Simulation summary

[ωB97X-D3(BJ)] RuCl2(CO)3···CH3OH precursor complex on the gas-phase protolysis pathway to Ru(CH3O)Cl(CO)3 + HCl, singlet spin state: entropy change from the isolated reactants at 298 K and 1 bar = -168.9 J/(mol K), sum of Hirshfeld atomic charges Σq over the fragment from reactant 1 = -0.16 e
[ωB97X-D3(BJ)] pre-reaction complex of the gas-phase abstraction Sc(N(CH3)2)3 + H → Sc(CH3NCH2)(N(CH3)2)2 + H2, doublet state: entropy change from the isolated reactants at 298 K and 1 bar = -95.4 J/(mol K), Sc–H distance for the extra bond between the two reactants = 1.88 Å, Sc-H Mayer bond order (extra bond between the reactants) = 0.97, sum of Hirshfeld atomic charges Σq over the fragment from reactant 1 = 0.27 e, sum of atomic spin populations over the first reactant = 1.00
[ωB97X-D3(BJ)] intermediate formed when TaF5 undergoes gas-phase ligand exchange with Ga(CH3)3 to yield Ta(CH3)F4 and Ga(CH3)2F, spin singlet, original and newly formed bonds coexisting: entropy change from the isolated reactants at 298 K and 1 bar = -172.7 J/(mol K), sum of Hirshfeld atomic charges Σq over the fragment from reactant 1 = -0.15 e
[ωB97X-D3(BJ)] Nb(CH3O)5···HCl precursor complex on the gas-phase protolysis pathway to Nb(CH3O)4Cl + CH3OH, singlet spin state: entropy change from the isolated reactants at 298 K and 1 bar = -136.3 J/(mol K), sum of Hirshfeld atomic charges Σq over the fragment from reactant 1 = 0.10 e
[ωB97X-D3(BJ)] the reactant complex of the gas-phase abstraction Ru(Me-amd)2(CO)2 + H → Ru(CH3NC(CH3)NCH2)(Me-amd)(CO)2 + H2, doublet; Me-amd: N,N'-dimethylacetamidinate: entropy change from the isolated reactants at 298 K and 1 bar = -57.8 J/(mol K)
[ωB97X-D3(BJ)] the reactant complex of the gas-phase protolysis Al(CH3CH(CH3)O)(CH3)2 + CH3OH → Al(CH3CH(CH3)O)(CH3O)(CH3) + CH4, singlet: entropy change from the isolated reactants at 298 K and 1 bar = -173.9 J/(mol K), sum of Hirshfeld atomic charges Σq over the fragment from reactant 1 = -0.26 e
[ωB97X-D3(BJ)] the product complex of the gas-phase protolysis Ti(CH3CH(CH3)O)4 + HCl → Ti(CH3CH(CH3)O)3Cl + CH3CH(CH3)OH, singlet: entropy change from the isolated reactants at 298 K and 1 bar = -149.5 J/(mol K), sum of Hirshfeld atomic charges Σq over the fragment from reactant 1 = 0.10 e
[ωB97X-D3(BJ)] intermediate in the gas-phase addition of BCl3 to MoOCl3 to form Mo(BCl2O)Cl4, doublet intermediate bearing both the old and the new bond: entropy change from the isolated reactants at 298 K and 1 bar = -178.0 J/(mol K), sum of Hirshfeld atomic charges Σq over the fragment from reactant 1 = 0.16 e, sum of atomic spin populations over the first reactant = 0.98
[ωB97X-D3(BJ)] NiClI···HI precursor complex on the gas-phase protolysis pathway to NiI2 + HCl, multiplicity = 3: entropy change from the isolated reactants at 298 K and 1 bar = -112.6 J/(mol K), sum of Hirshfeld atomic charges Σq over the fragment from reactant 1 = -0.28 e, sum of atomic spin populations over the first reactant = 1.90
[ωB97X-D3(BJ)] initial complex of CuI with AlH(CH3)2 on the gas-phase ligand-exchange pathway to CuH + Al(CH3)2I, singlet spin state: entropy change from the isolated reactants at 298 K and 1 bar = -154.5 J/(mol K), Cu–Al distance for the extra bond between the two reactants = 2.37 Å, Cu-Al Mayer bond order (extra bond between the reactants) = 0.31, Cu–C distance for the extra bond between the two reactants = 2.01 Å, Cu-C Mayer bond order (extra bond between the reactants) = 0.64, sum of Hirshfeld atomic charges Σq over the fragment from reactant 1 = 0.18 e
[ωB97X-D3(BJ)] initial complex of ScBr3 with SiF4 on the gas-phase ligand-exchange pathway to ScBr2F + SiBrF3, singlet spin state: entropy change from the isolated reactants at 298 K and 1 bar = -137.8 J/(mol K), sum of Hirshfeld atomic charges Σq over the fragment from reactant 1 = -0.19 e
[ωB97X-D3(BJ)] reactant complex of the gas-phase abstraction Cu(P(CH3)3)(acac) + Cl → Cu(P(CH2)(CH3)2)(acac) + HCl, doublet; acac: acetylacetonate: entropy change from the isolated reactants at 298 K and 1 bar = -130.0 J/(mol K), Cu–Cl distance for the extra bond between the two reactants = 2.23 Å, Cu-Cl Mayer bond order (extra bond between the reactants) = 0.79, sum of Hirshfeld atomic charges Σq over the fragment from reactant 1 = 0.42 e, sum of atomic spin populations over the first reactant = 0.87
[ωB97X-D3(BJ)] reactant complex of the gas-phase oxidative addition CuCp + H2O → CuHCp(OH), singlet spin state: entropy change from the isolated reactants at 298 K and 1 bar = -100.7 J/(mol K), sum of Hirshfeld atomic charges Σq over the fragment from reactant 1 = -0.17 e
[ωB97X-D3(BJ)] reactant complex of the gas-phase abstraction Ru(cod)(CO)3 + O → Ru(cyclo[CH2CH2CHCHCH2CHCHCH])(CO)3 + OH, triplet; cod: 1,5-cyclooctadiene: entropy change from the isolated reactants at 298 K and 1 bar = -98.1 J/(mol K), Ru–O distance for the extra bond between the two reactants = 1.94 Å, Ru-O Mayer bond order (extra bond between the reactants) = 0.96, sum of Hirshfeld atomic charges Σq over the fragment from reactant 1 = 0.35 e, sum of atomic spin populations over the first reactant = 1.09
[ωB97X-D3(BJ)] Zr(CH3O)3Cl···CH3OH precursor complex on the gas-phase protolysis pathway to Zr(CH3O)4 + HCl, singlet spin state: entropy change from the isolated reactants at 298 K and 1 bar = -148.8 J/(mol K), sum of Hirshfeld atomic charges Σq over the fragment from reactant 1 = -0.21 e